Calculated properties

* triclinic AsS5F (#1): r2SCAN and r2SCAN+rVV10 (remark: signs depend on the cell's orientation) electronic term of the EO tensor element r31 -2.80 pm/V, electronic term of the EO tensor element r53 -1.89 pm/V, electronic term of the EO tensor element r51 -1.60 pm/V, electronic term of the EO tensor element r33 -0.51 pm/V, electronic term of the EO tensor element r32 -0.63 pm/V, electronic term of the EO tensor element r13 -1.03 pm/V
* hexagonal ordered Ga0.5Al0.5Te (#187): r2SCAN and r2SCAN+rVV10 (remark: signs depend on the cell's orientation) electronic term of the EO tensor element r22 2.28 pm/V
* defect chalcopyrite cadmium thiogallate: DFT (r2SCAN) (remark: signs depend on the cell's orientation) electronic term of the EO tensor element r41 -2.27 pm/V, electronic term of the EO tensor element r63 -2.26 pm/V, electronic term of the EO tensor element r13 0.35 pm/V, electronic term of the EO tensor element r51 0.35 pm/V
* monoclinic HgBeS2 (#8): DFT (r2SCAN) (remark: signs depend on the cell's orientation) electronic term of the EO tensor element r42 1.05 pm/V, electronic term of the EO tensor element r11 -2.72 pm/V, electronic term of the EO tensor element r62 1.26 pm/V, electronic term of the EO tensor element r31 1.39 pm/V, electronic term of the EO tensor element r21 1.23 pm/V, electronic term of the EO tensor element r51 -1.19 pm/V
* Ti3Ni4Bi2Sb2 (I-42m): DFT (r2SCAN) (remark: signs depend on the cell's orientation) electronic term of the EO tensor element r41 0.91 pm/V, electronic term of the EO tensor element r63 0.92 pm/V
* triclinic CuAl3Se5 (#1): DFT (r2SCAN) (remark: signs depend on the cell's orientation) electronic term of the EO tensor element r31 -0.74 pm/V, electronic term of the EO tensor element r21 0.67 pm/V, electronic term of the EO tensor element r53 -0.73 pm/V, electronic term of the EO tensor element r41 0.77 pm/V, electronic term of the EO tensor element r62 0.68 pm/V, electronic term of the EO tensor element r63 0.78 pm/V
* K3SbS4 (Cmc21): r2SCAN and r2SCAN+rVV10 (remark: signs depend on the cell's orientation) electronic term of the EO tensor element r13 -3.38 pm/V, electronic term of the EO tensor element r51 -3.41 pm/V, electronic term of the EO tensor element r42 2.60 pm/V, electronic term of the EO tensor element r23 2.63 pm/V, electronic term of the EO tensor element r33 -0.51 pm/V
* monoclinic BeSnAsP (#9): DFT (r2SCAN) (remark: signs depend on the cell's orientation) electronic term of the EO tensor element r23 1.25 pm/V, electronic term of the EO tensor element r13 -1.23 pm/V, electronic term of the EO tensor element r42 1.33 pm/V, electronic term of the EO tensor element r51 -1.30 pm/V, electronic term of the EO tensor element r53 -0.05 pm/V, electronic term of the EO tensor element r11 -0.44 pm/V
* monoclinic HgZn2Te3 (#9): r2SCAN and r2SCAN+rVV10 (remark: signs depend on the cell's orientation) electronic term of the EO tensor element r33 -6.97 pm/V, electronic term of the EO tensor element r21 -4.69 pm/V, electronic term of the EO tensor element r62 -4.71 pm/V, electronic term of the EO tensor element r11 4.78 pm/V, electronic term of the EO tensor element r23 3.30 pm/V, electronic term of the EO tensor element r51 3.29 pm/V
* orthorhombic Nb2O5 (niobium pentoxide) (#19): DFT (r2SCAN) (remark: signs depend on the cell's orientation) electronic term of the EO tensor element r52 -0.11 pm/V, electronic term of the EO tensor element r41 -0.12 pm/V, electronic term of the EO tensor element r63 -0.12 pm/V
* chalcopyrite zinc germanium phosphide: DFT (r2SCAN) (remark: signs depend on the cell's orientation) electronic term of the EO tensor element r63 -3.02 pm/V, electronic term of the EO tensor element r41 -2.95 pm/V
* FeP4 (C2221): DFT (r2SCAN) (remark: signs depend on the cell's orientation) electronic term of the EO tensor element r63 0.67 pm/V, electronic term of the EO tensor element r41 0.68 pm/V, electronic term of the EO tensor element r52 0.62 pm/V
* rhombohedral tricalcium silicate (#160): DFT (r2SCAN) (remark: signs depend on the cell's orientation) electronic term of the EO tensor element r33 0.50 pm/V, electronic term of the EO tensor element r13 -0.34 pm/V, electronic term of the EO tensor element r51 -0.34 pm/V, electronic term of the EO tensor element r22 -0.18 pm/V
* tetragonal SrYCoO4 (#107): r2SCAN and r2SCAN+U (remark: signs depend on the cell's orientation) electronic term of the EO tensor element r13 1.62 pm/V, electronic term of the EO tensor element r51 1.80 pm/V, electronic term of the EO tensor element r33 0.68 pm/V
* 2H ε-gallium selenide: r2SCAN and r2SCAN+rVV10 (remark: signs depend on the cell's orientation) electronic term of the EO tensor element r22 2.21 pm/V
* monoclinic PtP2S6 (#5): r2SCAN and r2SCAN+rVV10 (remark: signs depend on the cell's orientation) electronic term of the EO tensor element r61 -2.86 pm/V, electronic term of the EO tensor element r12 -2.89 pm/V, electronic term of the EO tensor element r22 2.54 pm/V, electronic term of the EO tensor element r32 -0.71 pm/V, electronic term of the EO tensor element r43 -0.37 pm/V, electronic term of the EO tensor element r41 -0.10 pm/V